Computed values

Cu₅Ge (#12)
functional: PET-OMat-S (machine-learned potential)
Hill shear modulus: 34.49 GPa
VRH Young's modulus: 94.38 GPa
ν_VRH: 0.368
longitudinal wave speed cL in a polycrystal: 4.363 km s⁻¹
aggregate shear-wave velocity VS: 1.994 km s⁻¹
Debye temperature (elastic): 288.7 K

Sr₂Cu₂ZrSe₅ (#12)
functional: MACE-MPA-0 (machine-learned potential)
Hill shear modulus: 23.73 GPa
VRH Young's modulus: 60.39 GPa
ν_VRH: 0.273
longitudinal wave speed cL in a polycrystal: 3.720 km s⁻¹
aggregate shear-wave velocity VS: 2.080 km s⁻¹
Debye temperature (elastic): 239.4 K

Be₃MgS₂Se₂ (#160)
functional: SevenNet-l3i5 (machine-learned potential)
Hill shear modulus: 28.27 GPa
VRH Young's modulus: 75.49 GPa
C11: 119.8 GPa
C12: 51.07 GPa
C13: 46.25 GPa
C33: 165.8 GPa

MgLuYAl (#216)
functional: PET-OMAD-S (machine-learned potential)
Hill shear modulus: 33.47 GPa
VRH Young's modulus: 83.92 GPa
C11: 77.05 GPa
C12: 46.61 GPa
C44: 56.32 GPa
ν_VRH: 0.254

CsCu₂BiCl₆ (#148)
functional: SevenNet-0 (machine-learned potential)
Hill shear modulus: 3.09 GPa
VRH Young's modulus: 8.61 GPa
C11: 18.66 GPa
C12: 10.73 GPa
C13: 11.50 GPa
C33: 14.80 GPa

RhCu₂Al₄ (#65)
functional: PET-OMAD-S (machine-learned potential)
Hill shear modulus: 74.86 GPa
VRH Young's modulus: 187.4 GPa
ν_VRH: 0.252
longitudinal wave speed cL in a polycrystal: 6.312 km s⁻¹
aggregate shear-wave velocity VS: 3.635 km s⁻¹
Debye temperature (elastic): 496.9 K

KYTe₂ (#166)
functional: PBEsol
Hill shear modulus: 18.29 GPa
VRH Young's modulus: 45.62 GPa
C11: 58.47 GPa
C12: 15.90 GPa
C13: 18.75 GPa
C33: 47.28 GPa

K₂CdSiSe₄ (#121)
functional: PBEsol
Hill shear modulus: 12.38 GPa
VRH Young's modulus: 31.75 GPa
C11: 40.93 GPa
C12: 13.51 GPa
C13: 10.22 GPa

TaV₂Mo₅ (#139)
functional: PET-OMAD-S (machine-learned potential)
Hill shear modulus: 70.54 GPa
VRH Young's modulus: 191.9 GPa
C11: 318.9 GPa
C12: 209.9 GPa
C13: 154.2 GPa
C33: 380.9 GPa

Ba₂Mg₂P₂O (#139)
functional: MACE-MPA-0 (machine-learned potential)
Hill shear modulus: 32.53 GPa
VRH Young's modulus: 79.69 GPa
C11: 99.95 GPa
C12: 46.63 GPa
C13: 23.39 GPa
C33: 65.80 GPa

KNaIn₂Si₂ (#99)
functional: PET-OMat-S (machine-learned potential)
Hill shear modulus: 11.85 GPa
VRH Young's modulus: 30.86 GPa
C11: 52.32 GPa
C12: 24.64 GPa
C13: 15.86 GPa
C33: 29.50 GPa

K2TiWN4 (I-4)
functional: MACE-MPA-0 (machine-learned potential)
Hill shear modulus: 19.13 GPa
VRH Young's modulus: 50.43 GPa
C11: 97.18 GPa
C12: 17.29 GPa
C13: 35.62 GPa
C33: 52.54 GPa